Simulation summary

Within MACE-MPA-0 (machine-learned potential), Ta₂Mo₃ (Fmmm, No. 69) is found to have a G_H of 93.01 GPa, a polycrystalline Young's modulus (Hill) of 251.3 GPa, a ν_VRH of 0.351, a polycrystalline longitudinal sound velocity of 5.604 km s⁻¹, an isotropic aggregate V_S of 2.684 km s⁻¹ and a Debye temperature derived from elastic moduli of 351.4 K. ordered TiPtSn₀.₅Si₀.₅ (P4̄m2, No. 115) was studied in PET-OMAD-S (machine-learned potential), where its G_H equals 64.47 GPa, its polycrystalline Young's modulus (Hill) equals 170.1 GPa, its highest phonon frequency at q = 0 for the cell used in the calculation equals 346.1 1/cm, its ΔE_mix vs. F4̄3m TiPtSn and F4̄3m TiPtSi equals 18.18 meV/atom, its ν_VRH equals 0.319 and its polycrystalline longitudinal sound velocity equals 4.990 km s⁻¹. Within DFT-HSE06, La₂NiZnC (P4/mmm, No. 123) is found to have a G_H of 34.05 GPa, a polycrystalline Young's modulus (Hill) of 89.77 GPa, a C11 of 145.2 GPa, a C12 of 34.83 GPa, a C13 of 46.21 GPa and a C33 of 210.6 GPa. Within MACE-MPA-0 (machine-learned potential), YLiO2 (P63/mmc) is found to have a G_H of 23.00 GPa, a polycrystalline Young's modulus (Hill) of 63.72 GPa, a C11 of 168.0 GPa, a C12 of 50.94 GPa, a C13 of 44.82 GPa and a C33 of 218.2 GPa. Within PET-OMat-S (machine-learned potential), Sc2CoPt3Ag2 (Fmmm) is found to have a G_H of 64.83 GPa, a polycrystalline Young's modulus (Hill) of 169.4 GPa, a highest phonon frequency at q = 0 for the cell used in the calculation of 233.5 1/cm, a ν_VRH of 0.307, a polycrystalline longitudinal sound velocity of 4.363 km s⁻¹ and an isotropic aggregate V_S of 2.304 km s⁻¹. Ga₂AlAsS₃ (Cm, No. 8) was studied in PBE0-1/3, where its G_H equals 28.54 GPa, its polycrystalline Young's modulus (Hill) equals 70.84 GPa, its highest phonon frequency at q = 0 for the cell used in the calculation equals 514.7 1/cm, its ν_VRH equals 0.241, its polycrystalline longitudinal sound velocity equals 4.853 km s⁻¹ and its isotropic aggregate V_S equals 2.835 km s⁻¹. Within DFT-PBEsol, ScInN2 (R3m) is found to have a G_H of 45.80 GPa, a polycrystalline Young's modulus (Hill) of 124.0 GPa, a C11 of 229.6 GPa, a C12 of 113.5 GPa and a C13 of 90.32 GPa. Ag₃NbSe₂Te₂ (Cmm2, No. 35) was studied in PET-OMAD-S (machine-learned potential), where its G_H equals 11.75 GPa, its polycrystalline Young's modulus (Hill) equals 30.41 GPa, its ν_VRH equals 0.294, its polycrystalline longitudinal sound velocity equals 2.637 km s⁻¹, its isotropic aggregate V_S equals 1.423 km s⁻¹ and its Debye temperature derived from elastic moduli equals 152.7 K.